Computed values

With r²SCAN+SOC, we obtain for the (110) surface of HfPdCuGa [F-43m] (6.6 Å film) a D(E) averaged from about 0.2 eV below to about 0.2 eV above EF of 0.528 states/eV per atom.
With HSE, we obtain for Cu2NiAg3Al2 [Pm] a calculated Eg of 0.0 eV.
Calculations on Sc6S5 [C2/m] with HISS yield a D(E) averaged from about 0.4 eV below to about 0.4 eV above EF of 0.400 states/eV per atom.
Calculations on a neutral ruthenium monovacancy (next to 4 Al, 2 Co, 4 Ru and 4 Ta) in TaRu3Co2Al4 [Amm2] (40-atom cell, chemical potentials of the pure elements) with GGA-PBEsol yield a formation energy E_f of 1.9 eV.